Computed values

Calculations on Ti in the Mo Σ17 (530)[001] symmetric tilt GB (bcc) (one solute atom per 0.87 nm²) with r2SCAN meta-GGA (remark: only its sign was checked against measurements) yield a change in Griffith work of interfacial separation per solute atom (Rice-Wang, negative if embrittling), solute at the energetically preferred site on either fracture surface of -0.35 eV and a change in the Griffith work of interfacial separation due to the solute (most stable site on either fracture surface) of -0.06 J/m2.
With PBEsol + harmonic transition-state theory on rescaled r2SCAN geometries and vibrations, we obtain for diffusion of interstitial I in Ir (iridium) (Fm-3m) (on the way I takes a site of Ir and pushes that atom out, under 1 bar each of HI and H2, as if the solution stayed dilute and no compound formed) (remark: not checked against measurements; the small cell strains the interstitial, raising its energy; the small cell strains the saddle, raising its energy) a log₁₀ of the permeability Φ (atoms m⁻¹ s⁻¹) at 100 °C of -179.0, a log₁₀ of the permeability Φ (atoms m⁻¹ s⁻¹) at 400 °C of -91.7 and a log₁₀ of the permeability Φ (atoms m⁻¹ s⁻¹) at 800 °C of -51.1.
With r2SCAN-D4//PBE0-D3(BJ), we obtain for the gas-phase reaction AsH2(SMe) → AsH + MeSH (remark: not checked against measurements; the products need a change of spin) a one-step enthalpy of the transition state relative to the reactants at 298 K of 174.3 kJ/mol.
With PBE0-D3(BJ), we obtain for the gas-phase reaction CH3CH2CH2CH2CH3 → CH3CH2CH2CH2 + CH3 (remark: not checked against measurements) a ΔrH(298 K) of 363.6 kJ/mol and a molar reaction entropy at 298 K, 1 bar of 182 J/(mol K).
With PBEsol on HSE06 geometries, we obtain for a B interstitial (B_i) in zinc-blende Si0.5Ge0.5 (F-43m) (an ordered alloy, charge 0, spin 1/2, about Cs symmetry, nucleus: Si with 1 B at 1.95 Å and 3 Ge at 2.38 to 2.45 Å, 3.31 Å from the atom with the most spin) (remark: this charge is never the stable one) a Voronoi spin population of the atom of 0.021 electrons.
With RPBE on r2SCAN+rVV10 geometries, we obtain for single Sr atom on freestanding 1T-SnS2 monolayer with one S vacancy in the top S layer (remark: the same calculation in r2SCAN+rVV10 missed its lab check; the highest hop lies on one face, not in the crossing) an ETS − E_free atom for penetration through the sheet of -2.71 eV and an energy change from an adatom on the pristine sheet to the transition state for crossing the sheet of 0.40 eV.
Calculations on wurtzite GaN alloyed with Mg and Ge at 25% and 25% of the cation sites, respectively (stress-free, one quasi-random Ga24Mg12Ge12N48 cell, single domain) with r2SCAN meta-GGA (remark: not checked against measurements) yield a stiffness matrix element C11 of 311 GPa, a stiffness matrix element C12 of 117 GPa, a stiffness matrix element C13 of 90 GPa, a stiffness matrix element C33 of 328 GPa and a stiffness matrix element C44 of 88 GPa.
Calculations on a Si dangling bond (backed by two O and one Ge) with added OH near the interface of SiO2 on Ge(001) (1.1 Å into the amorphous SiO2 from interface 2) with HSE06 hybrid DFT (remark: one site in one model; the site was built around H, so may be tight; a lower structure may be missing; not checked against measurements) yield a binding energy (positive if bound) relative to a free OH radical (Fermi level at the VBM of Ge) of 4.28 eV, a binding energy (positive if bound) relative to a free OH radical (Fermi level at mid-gap of Ge) of 4.61 eV and a binding energy (positive if bound) relative to a free OH radical (Fermi level at the CBM of Ge) of 4.94 eV.
With r2SCAN-D4/SMD//B3LYP-D4 with no outer waters and a literature proton hydration energy, we obtain for the aqueous half-reaction [Ru(OH)4(H2O)2] + e⁻ ⇌ [Ru(OH)4(H2O)2]⁻ (remark: the same calculation in ωB97M-V/SMD missed its lab check; the method's mean absolute error on like measurements is 0.26 V) a standard half-cell reduction potential versus SHE of -0.69 V.
With HISS, we obtain for a F atom occupying a C lattice site (FC) in 4H-carborundum (on the quasi-cubic site of C, net spin 1 μB at charge 0 and 0 μB at charge -1, in a metastable form at charge -1) (remark: such values missed their lab check) a free-to-bound emission linewidth at 0 K (hole capture in charge state -1) of 0.50 eV.
Calculations on an As atom occupying an O lattice site (AsO) in monoclinic gallia (on the O site with 3 Ga neighbours at a mean 1.87 Å, net spin 1 μB at charge +2 and 0 μB at charge +1, in a metastable form at charge +2) with r2SCAN meta-GGA (remark: one charge is never the lowest (negative U); the carrier changes its orbital on the way; the host also self-traps holes; from an extrapolated curve; such barriers missed their lab check, and real ones can be far lower) yield a classical h⁺ capture barrier (CCD curve crossing, q_initial = +1) of 0.04 eV.
With scalar-relativistic CCSD(T), we obtain for the isolated neutral Cl–V diatomic system (lowest electronic state found, head-on collision, by centre-of-mass energy) (remark: not checked against measurements) a distance of closest approach at 30 eV of 1.196 Å, a distance of closest approach at 100 eV of 0.922 Å, a distance of closest approach at 300 eV of 0.703 Å and a distance of closest approach at 3000 eV of 0.3079 Å.